Relaxed structures from a DFT study of Ge on In's site at the P core of the perfect 60° dislocation in InP (F-43m)

They can include metastable forms and reference structures, such as a clean host or a free molecule. Learned potentials proposed many of the starting structures, and made any amorphous part.

The defect in the dipole's cell (GeIn287P288, charge +1), relaxed in r2SCAN:
576
Lattice="19.6787 -20.5315 -0.9592 23.5939 20.5315 0.4259 0 0 16.707" pbc="T T T"
P 23.935 -3.853 -0.06
In 19.055 -2.976 -0.064
In 26.346 -2.993 -0.054
P 16.711 -3.878 0.044
P 21.712 -7.257 0.126
P 29.092 -7.199 0.137
In 24.12 -6.414 0.092
P 31.578 -3.572 0.093
P 11.338 -0.589 0.102
P 21.513 -17.533 0.21
In 23.962 -16.653 0.215
P 24.136 -14.092 0.223
In 26.59 -13.285 0.215
P 26.647 -10.695 0.185
In 21.777 -9.817 0.202
In 29.078 -9.813 0.215
In 16.907 -6.418 0.209
In 31.518 -6.229 0.193
In 16.803 -16.676 0.273
P 16.946 -14.122 0.34
In 19.341 -13.238 0.266
P 19.377 -10.682 0.263
In 14.621 -9.844 0.4
P 14.549 -7.312 0.411
In 12.031 -3.047 0.414
In 34.206 -2.891 0.409
P 12.241 -10.703 0.537
In 9.814 -6.587 0.634
P 42.17 -0.464 0.576
In 37.478 0.44 0.616
P 35.006 -0.413 0.695
P 7.405 -7.322 0.764
P 9.775 -4.087 0.779
P 37.999 2.963 0.772
In 5.35 -2.928 0.939
In 33.447 4.07 0.943
In 35.855 7.311 0.892
P 33.44 6.576 1.003
P 6.094 -0.458 1.147
In 8.635 0.404 1.137
In 1.357 0.461 1.091
P 31.091 3.184 1.072
In 31.014 10.69 1.105
P 9.229 2.909 1.188
In 28.659 7.354 1.176
P 28.618 9.879 1.207
In 11.809 3.626 1.292
P 11.777 6.26 1.261
P 26.311 6.422 1.304
In 14.194 7.215 1.325
P 14.21 9.828 1.259
P 21.484 9.812 1.342
In 16.647 10.675 1.326
In 23.881 10.691 1.307
P 23.947 13.249 1.345
P 16.728 13.259 1.327
In 26.339 14.15 1.299
P 16.858 2.958 1.449
In 26.448 3.877 1.358
P 19.115 6.389 1.383
In 21.52 7.25 1.37
In 19.174 14.096 1.366
P 19.409 16.659 1.433
P 26.543 16.702 1.394
In 21.869 17.55 1.434
P 14.91 -0.545 1.492
P 24.108 2.956 1.47
In 19.269 3.825 1.474
In 17.264 0.409 1.632
P 22.161 -0.467 1.725
P 29.324 -0.421 1.716
In 24.526 0.423 1.712
P 20.281 -3.85 2.045
In 22.666 -2.994 2.004
In 31.426 0.858 2.025
P 27.682 -3.809 2.07
In 15.489 -3.008 2.106
In 30.122 -2.897 2.119
P 25.378 -7.256 2.19
In 20.488 -6.402 2.208
In 27.799 -6.387 2.209
P 17.935 -17.568 2.349
In 20.351 -16.66 2.305
P 20.523 -14.102 2.345
In 22.939 -13.232 2.314
P 22.992 -10.668 2.29
P 30.279 -10.725 2.32
In 25.418 -9.832 2.268
P 18.108 -7.273 2.298
P 32.732 -7.161 2.306
In 15.803 -13.23 2.439
In 18.188 -9.82 2.356
P 15.805 -10.69 2.477
In 13.35 -6.459 2.5
In 35.205 -6.387 2.453
P 13.192 -3.932 2.488
P 35.397 -3.808 2.504
In 11.043 -9.892 2.636
In 37.916 -2.989 2.566
P 11.002 -7.379 2.704
P 38.581 -0.483 2.694
In 41.036 0.432 2.671
In 34.054 0.685 2.825
In 6.275 -6.446 2.874
In 8.753 -3.167 2.919
In 36.947 3.928 2.873
P 6.361 -3.912 3.004
P 34.556 3.168 3.01
P 37.009 6.456 2.966
In 32.257 7.38 3.107
P 2.469 -0.43 3.187
In 4.94 0.458 3.22
P 5.481 2.99 3.249
In 29.916 4.049 3.172
P 32.216 9.894 3.178
P 9.503 -0.726 3.28
In 7.987 3.794 3.277
P 8.108 6.375 3.279
P 29.867 6.559 3.251
In 10.57 7.19 3.336
In 13.006 10.747 3.332
In 27.44 10.723 3.308
P 13.142 2.851 3.402
P 15.454 6.374 3.428
In 25.112 7.278 3.396
P 17.862 9.812 3.42
P 25.064 9.828 3.389
In 20.282 10.667 3.432
P 27.474 13.261 3.373
In 22.778 14.114 3.442
In 13.567 0.276 3.47
P 27.647 3.009 3.452
In 15.561 3.791 3.507
In 22.897 3.838 3.546
P 22.734 6.393 3.461
In 17.878 7.237 3.463
P 20.362 13.233 3.453
P 23.01 16.671 3.518
In 25.43 17.591 3.494
P 20.516 2.964 3.581
P 18.533 -0.456 3.766
P 25.76 -0.476 3.836
In 20.912 0.421 3.777
In 28.078 0.497 3.766
P 23.936 -3.856 4.117
In 19.046 -2.974 4.109
In 26.346 -2.994 4.122
P 16.7 -3.875 4.213
P 21.713 -7.258 4.302
P 29.093 -7.192 4.316
In 24.122 -6.418 4.269
P 31.58 -3.568 4.271
P 21.517 -17.533 4.387
In 16.805 -16.678 4.447
In 23.972 -16.658 4.378
P 24.138 -14.093 4.4
In 26.583 -13.26 4.404
In 19.344 -13.241 4.44
P 19.379 -10.684 4.439
P 26.646 -10.676 4.369
In 21.779 -9.817 4.378
In 29.079 -9.804 4.395
In 16.901 -6.415 4.384
In 31.52 -6.224 4.371
P 11.405 -0.63 4.395
P 16.949 -14.124 4.515
In 14.616 -9.835 4.571
P 14.539 -7.302 4.577
In 12.055 -3.08 4.619
In 34.209 -2.889 4.586
P 12.236 -10.694 4.71
In 9.818 -6.608 4.819
P 42.153 -0.465 4.759
In 37.486 0.438 4.791
P 7.406 -7.33 4.942
P 35.012 -0.412 4.87
P 38.001 2.961 4.947
P 9.795 -4.118 4.973
In 5.347 -2.932 5.11
In 33.448 4.072 5.12
In 35.853 7.318 5.067
P 31.092 3.186 5.249
P 33.439 6.578 5.179
P 6.049 -0.451 5.322
In 1.331 0.466 5.277
In 31.012 10.685 5.283
In 8.574 0.396 5.351
P 9.217 2.903 5.37
P 11.776 6.259 5.436
In 28.658 7.352 5.353
P 14.209 9.828 5.436
P 28.616 9.876 5.384
In 11.797 3.619 5.463
In 26.447 3.875 5.535
P 26.31 6.421 5.481
In 14.191 7.215 5.5
In 21.52 7.25 5.547
P 21.484 9.812 5.519
In 16.646 10.675 5.503
In 23.881 10.691 5.484
P 23.947 13.248 5.523
P 16.726 13.258 5.505
In 19.172 14.095 5.544
In 26.339 14.149 5.474
P 16.858 2.958 5.625
P 24.106 2.956 5.646
P 19.116 6.389 5.56
P 19.404 16.658 5.611
P 26.539 16.7 5.572
In 21.861 17.548 5.614
P 14.91 -0.545 5.671
In 19.267 3.825 5.651
In 17.26 0.408 5.815
P 22.158 -0.468 5.901
P 29.324 -0.42 5.893
In 24.524 0.423 5.889
P 20.277 -3.85 6.217
P 27.682 -3.808 6.248
In 22.662 -2.995 6.177
In 31.427 0.859 6.197
In 15.497 -3.002 6.287
In 30.122 -2.896 6.297
P 25.378 -7.255 6.372
In 20.486 -6.401 6.382
In 27.799 -6.387 6.388
P 17.934 -17.568 6.527
In 20.35 -16.66 6.479
P 20.523 -14.102 6.523
In 22.939 -13.232 6.488
P 22.992 -10.669 6.468
P 30.278 -10.725 6.497
In 18.187 -9.82 6.529
In 25.417 -9.831 6.455
P 18.105 -7.272 6.471
P 32.732 -7.162 6.483
In 15.802 -13.228 6.611
P 15.802 -10.688 6.646
In 35.204 -6.387 6.631
In 13.356 -6.474 6.686
P 13.214 -3.951 6.688
P 35.396 -3.808 6.683
In 37.914 -2.989 6.746
In 11.043 -9.895 6.819
P 11.005 -7.383 6.894
P 38.579 -0.483 6.875
In 41.034 0.432 6.858
In 6.278 -6.444 7.048
In 34.055 0.684 6.999
In 36.948 3.927 7.047
In 8.768 -3.167 7.093
P 37.01 6.455 7.137
P 6.372 -3.908 7.175
P 34.557 3.167 7.185
In 29.916 4.049 7.35
In 32.257 7.379 7.285
P 2.453 -0.429 7.368
In 4.914 0.468 7.394
P 5.476 2.994 7.426
In 7.982 3.8 7.448
P 29.867 6.558 7.428
P 32.216 9.892 7.356
P 9.509 -0.725 7.485
P 8.105 6.38 7.46
In 10.569 7.189 7.51
In 13.005 10.746 7.509
In 27.442 10.724 7.485
P 27.476 13.262 7.549
In 13.549 0.267 7.642
P 13.137 2.845 7.572
P 27.646 3.009 7.629
P 15.452 6.371 7.604
P 22.734 6.393 7.638
In 17.876 7.235 7.639
In 25.112 7.278 7.573
P 17.861 9.81 7.597
P 25.065 9.829 7.566
In 20.281 10.666 7.608
P 20.361 13.232 7.63
In 22.777 14.113 7.619
In 15.556 3.786 7.681
In 22.896 3.838 7.723
P 23.007 16.671 7.696
In 25.425 17.59 7.669
P 20.515 2.964 7.758
P 18.535 -0.458 7.945
In 28.078 0.497 7.942
P 25.76 -0.475 8.011
In 20.912 0.421 7.955
P 23.933 -3.853 8.292
In 19.052 -2.975 8.287
In 26.345 -2.993 8.298
In 24.118 -6.414 8.445
P 16.708 -3.878 8.393
P 31.578 -3.572 8.448
In 23.957 -16.652 8.546
P 21.71 -7.257 8.477
P 29.092 -7.199 8.494
In 31.518 -6.229 8.549
P 21.508 -17.532 8.566
In 16.804 -16.676 8.623
P 24.135 -14.091 8.579
In 26.588 -13.283 8.595
In 19.341 -13.239 8.615
P 19.376 -10.683 8.614
P 26.646 -10.693 8.553
In 21.776 -9.817 8.553
In 29.078 -9.813 8.575
In 16.906 -6.417 8.561
P 11.403 -0.626 8.623
P 16.946 -14.121 8.69
In 14.622 -9.844 8.75
P 14.548 -7.313 8.76
In 12.067 -3.078 8.801
In 34.206 -2.891 8.764
P 12.243 -10.708 8.885
P 42.16 -0.464 8.944
In 9.818 -6.596 9.004
P 35.007 -0.412 9.047
In 37.48 0.44 8.969
P 7.409 -7.325 9.119
P 37.999 2.963 9.123
P 9.799 -4.098 9.165
In 35.856 7.307 9.242
In 5.346 -2.935 9.272
In 33.448 4.068 9.296
P 31.091 3.183 9.425
P 33.44 6.574 9.356
P 6.04 -0.45 9.492
In 8.545 0.407 9.527
In 1.342 0.465 9.469
P 9.21 2.9 9.545
In 28.659 7.354 9.53
In 31.015 10.688 9.461
In 11.795 3.615 9.631
P 11.772 6.254 9.611
P 14.207 9.824 9.612
P 28.618 9.879 9.561
In 26.339 14.149 9.649
In 26.448 3.877 9.712
P 19.113 6.387 9.737
P 26.311 6.422 9.658
In 14.189 7.21 9.674
In 21.518 7.249 9.724
P 21.483 9.811 9.696
In 16.645 10.673 9.679
In 23.881 10.691 9.66
P 23.947 13.249 9.699
P 16.726 13.257 9.682
In 19.172 14.094 9.721
P 26.539 16.701 9.746
P 14.907 -0.556 9.848
P 16.855 2.953 9.799
P 24.108 2.957 9.823
In 19.265 3.822 9.827
P 19.405 16.658 9.79
In 21.863 17.549 9.794
In 17.258 0.402 9.992
P 22.161 -0.467 10.077
P 29.323 -0.422 10.069
In 24.526 0.424 10.065
P 20.281 -3.851 10.395
P 27.68 -3.809 10.423
In 22.665 -2.993 10.355
In 31.425 0.856 10.376
P 25.375 -7.253 10.546
In 15.507 -3.007 10.467
In 30.121 -2.898 10.473
P 22.989 -10.668 10.644
In 25.413 -9.828 10.628
P 18.108 -7.274 10.649
In 20.488 -6.402 10.56
In 27.797 -6.388 10.564
P 17.93 -17.566 10.704
In 20.345 -16.655 10.658
P 20.518 -14.099 10.699
In 22.933 -13.231 10.666
P 30.275 -10.744 10.676
In 18.187 -9.821 10.707
P 32.729 -7.171 10.66
In 15.802 -13.231 10.79
P 15.804 -10.692 10.827
In 35.201 -6.391 10.808
In 13.363 -6.481 10.865
P 13.223 -3.957 10.867
P 35.393 -3.811 10.859
In 37.912 -2.99 10.922
In 11.048 -9.912 10.99
In 41.027 0.434 11.034
P 11.016 -7.403 11.059
P 38.574 -0.483 11.052
In 6.282 -6.445 11.225
In 34.053 0.684 11.177
In 36.948 3.926 11.226
P 6.376 -3.9 11.34
In 8.767 -3.154 11.284
P 37.01 6.453 11.317
P 34.556 3.167 11.363
In 29.916 4.047 11.526
In 32.257 7.376 11.46
P 32.217 9.889 11.532
P 2.484 -0.429 11.561
In 4.948 0.478 11.575
P 5.451 3.001 11.602
In 7.962 3.738 11.631
P 29.867 6.556 11.604
P 9.529 -0.662 11.738
P 13.138 2.842 11.741
P 8.106 6.328 11.653
In 10.562 7.165 11.69
In 25.113 7.28 11.75
P 25.066 9.831 11.742
In 13.001 10.735 11.687
In 27.443 10.726 11.662
P 27.479 13.267 11.725
In 13.571 0.279 11.822
P 27.646 3.009 11.805
P 15.449 6.367 11.78
P 22.735 6.394 11.814
In 17.875 7.234 11.817
P 17.859 9.809 11.773
In 20.281 10.666 11.785
P 20.362 13.232 11.807
In 22.778 14.114 11.796
In 25.434 17.59 11.848
P 20.517 2.964 11.934
In 15.564 3.785 11.859
In 22.897 3.839 11.899
P 23.014 16.672 11.874
P 18.54 -0.459 12.12
In 20.916 0.422 12.131
In 28.078 0.497 12.119
P 25.76 -0.475 12.188
P 23.934 -3.853 12.47
In 19.056 -2.976 12.466
In 26.346 -2.994 12.476
In 24.119 -6.414 12.622
P 16.713 -3.88 12.573
P 31.577 -3.573 12.624
P 21.504 -17.529 12.743
In 23.951 -16.651 12.738
P 26.643 -10.688 12.723
In 21.776 -9.817 12.731
In 29.077 -9.814 12.748
P 21.711 -7.257 12.655
P 29.091 -7.2 12.669
In 16.909 -6.42 12.739
In 31.517 -6.23 12.724
In 16.803 -16.676 12.802
P 24.131 -14.09 12.755
In 26.581 -13.274 12.76
In 19.34 -13.238 12.794
P 19.376 -10.682 12.792
P 11.431 -0.631 12.82
P 16.946 -14.122 12.869
In 14.621 -9.846 12.929
P 14.55 -7.314 12.94
In 34.205 -2.892 12.94
In 12.07 -3.1 12.98
P 12.241 -10.704 13.067
P 42.156 -0.463 13.116
In 37.477 0.439 13.147
In 9.824 -6.636 13.163
P 35.004 -0.413 13.225
P 7.406 -7.331 13.295
P 9.811 -4.142 13.31
P 37.999 2.962 13.301
In 35.856 7.309 13.422
In 5.39 -2.931 13.45
In 33.448 4.069 13.474
P 33.44 6.575 13.533
In 1.334 0.468 13.642
P 31.091 3.184 13.602
In 31.012 10.681 13.636
P 6.196 -0.393 13.668
Ge 8.578 0.302 13.66
P 9.157 2.686 13.713
In 28.659 7.351 13.706
P 28.616 9.876 13.737
In 11.802 3.548 13.82
P 11.753 6.204 13.791
P 26.31 6.421 13.834
P 14.2 9.806 13.789
In 23.884 10.695 13.837
In 26.348 14.159 13.825
In 26.448 3.876 13.888
P 19.116 6.388 13.913
In 14.177 7.185 13.853
In 21.521 7.251 13.9
P 21.487 9.814 13.872
In 16.638 10.664 13.856
P 16.722 13.25 13.858
P 23.954 13.255 13.875
In 19.17 14.092 13.898
P 26.565 16.716 13.92
P 14.915 -0.553 14.024
P 16.86 2.953 13.977
P 24.107 2.956 13.999
In 19.27 3.824 14.004
P 19.405 16.656 13.965
In 21.863 17.548 13.969
P 29.323 -0.422 14.246
In 17.267 0.403 14.167
In 24.527 0.424 14.242
P 22.162 -0.467 14.255
In 22.666 -2.993 14.533
P 20.282 -3.851 14.575
P 27.681 -3.809 14.6
In 15.508 -3.008 14.643
In 30.121 -2.897 14.65
In 31.424 0.858 14.554
P 25.376 -7.254 14.722
In 20.489 -6.402 14.738
In 27.798 -6.388 14.74
In 20.346 -16.654 14.839
In 22.934 -13.231 14.845
P 22.989 -10.667 14.821
P 30.275 -10.742 14.848
In 25.414 -9.829 14.803
P 18.109 -7.274 14.828
P 32.729 -7.17 14.835
P 17.931 -17.566 14.882
P 20.518 -14.098 14.878
In 18.188 -9.821 14.886
In 15.803 -13.231 14.969
P 15.805 -10.692 15.006
In 13.36 -6.482 15.043
In 35.201 -6.391 14.983
P 13.223 -3.957 15.049
P 35.394 -3.811 15.035
In 37.913 -2.99 15.098
In 11.046 -9.903 15.172
P 11.01 -7.391 15.244
P 38.574 -0.483 15.228
In 41.027 0.434 15.21
In 6.27 -6.453 15.399
In 8.745 -3.205 15.396
In 34.052 0.684 15.355
In 36.947 3.926 15.403
P 6.35 -3.912 15.532
P 34.556 3.167 15.54
P 37.01 6.454 15.495
In 32.257 7.378 15.638
P 9.433 -0.714 15.663
P 2.512 -0.429 15.704
In 29.916 4.049 15.703
P 32.216 9.892 15.709
In 4.988 0.471 15.769
P 5.459 3.001 15.785
In 7.969 3.734 15.798
P 8.11 6.327 15.793
P 29.867 6.558 15.781
In 27.44 10.721 15.838
P 13.149 2.841 15.94
In 10.564 7.168 15.862
In 25.112 7.278 15.926
P 17.861 9.811 15.949
P 25.063 9.828 15.919
In 13.002 10.736 15.861
P 27.469 13.26 15.902
In 13.588 0.276 16.007
P 27.647 3.009 15.982
In 15.57 3.79 16.034
P 15.452 6.371 15.958
P 22.734 6.393 15.991
In 17.878 7.236 15.991
In 20.282 10.668 15.961
P 20.365 13.234 15.982
In 22.781 14.115 15.971
P 23.021 16.674 16.046
In 25.443 17.593 16.02
P 20.517 2.964 16.111
In 22.898 3.838 16.076
P 18.541 -0.458 16.297
In 20.917 0.422 16.308
In 28.078 0.497 16.297
P 25.761 -0.475 16.366
